First-principles data

PBE predicts that tetragonal BInP2 (space group P-4m2, No. 115) has an elastic Debye temperature of 450.7 K. MACE-MPA-0 (machine-learned potential) predicts that monoclinic CoHfPZr (space group Pm, No. 6) (1/1 superlattice) has an elastic Debye temperature of 353.3 K. SevenNet-0 (machine-learned potential) predicts that orthorhombic BaO4Sr (space group Amm2, No. 38) (1/1 superlattice) has an elastic Debye temperature of 203.6 K. PET-OMAD-S (machine-learned potential) predicts that ZrTiSiGe (space group Pm) has an elastic Debye temperature of 476.2 K. PET-MAD-S 1.6 (machine-learned potential) predicts that hexagonal Ag2AsBa2Bi (space group P-6m2, No. 187) (1/1 superlattice) has an elastic Debye temperature of 203.3 K. AM05 gives Cs2IBr (space group P4/mmm) (1 + 1 superlattice) an elastic Debye temperature of 110.5 K. PET-OMAD-S (machine-learned potential) gives monoclinic Nb2PS2Sb (space group Cm, No. 8) an elastic Debye temperature of 355.5 K. WC predicts that rhombohedral Al2AsP (space group R3m, No. 160) has an elastic Debye temperature of 442.5 K. WC gives tetragonal CdMgO2 (space group P-4m2, No. 115) an elastic Debye temperature of 319.8 K. PET-OMat-S (machine-learned potential) gives tetragonal Pr2SbTaTe2 (space group P-4m2, No. 115) (1/1 superlattice) (remark: doubtful: it relaxed to a cell whose proportions differ from the given one's by over 8%) an elastic Debye temperature of 186.9 K. MACE-MPA-0 (machine-learned potential) gives monoclinic AuBi4PdSn4 (space group C2, No. 5) (1/1 superlattice) an elastic Debye temperature of 110.1 K. MACE-MPA-0 (machine-learned potential) gives ScInGa2O6 (space group P-3m1) (1 + 1 superlattice) an elastic Debye temperature of 534.0 K. SevenNet-l3i5 (machine-learned potential) gives orthorhombic CuPtRuTi (space group Pmmm, No. 47) (remark: doubtful: it relaxed to a cell whose proportions differ from the given one's by over 8%) an elastic Debye temperature of 303.2 K. MACE-MPA-0 (machine-learned potential) gives monoclinic CdPb3Se2Te2 (space group Cm, No. 8) (1/1 superlattice) an elastic Debye temperature of 151.5 K. MACE-MPA-0 (machine-learned potential) predicts that monoclinic C2N2Nb2TaV (space group Pm, No. 6) (1/1 superlattice) has an elastic Debye temperature of 528.5 K. MACE-MPA-0 (machine-learned potential) predicts that monoclinic C2HfMoN2Zr2 (space group Cm, No. 8) (1/1 superlattice) has an elastic Debye temperature of 483.7 K. PET-MAD-S 1.6 (machine-learned potential) gives monoclinic PdPtSi2 (space group P2_1/m, No. 11) (1/1 superlattice) an elastic Debye temperature of 356.9 K. PET-MAD-S 1.6 (machine-learned potential) predicts that trigonal Ag2MgSnY2 (space group P3m1, No. 156) (1/1 superlattice) has an elastic Debye temperature of 242.7 K. r2SCAN+D3(BJ) predicts that tetragonal CaH4Sr (space group P4/mmm, No. 123) (1/1 superlattice) has an elastic Debye temperature of 463.6 K. MACE-MPA-0 (machine-learned potential) gives monoclinic Al4CoNi3Si4 (space group Cm, No. 8) (2/2 superlattice) an elastic Debye temperature of 414.5 K. PET-OMat-S (machine-learned potential) predicts that monoclinic Mg3SSe5Zn3 (space group Cm, No. 8) (1/1 superlattice) has an elastic Debye temperature of 264.1 K. SevenNet-l3i5 (machine-learned potential) predicts that orthorhombic GeSi7Ta2W2 (space group Imm2, No. 44) (1/1 superlattice) has an elastic Debye temperature of 423.5 K. MACE-MPA-0 (machine-learned potential) predicts that hexagonal AlIn2MnO6 (space group P-6m2, No. 187) (1/1 superlattice) has an elastic Debye temperature of 501.9 K. GFN1-xTB (tight binding) predicts that tetragonal Al2AsGa2P2Sb (space group P-4, No. 81) (2/2 superlattice) has an elastic Debye temperature of 321.7 K.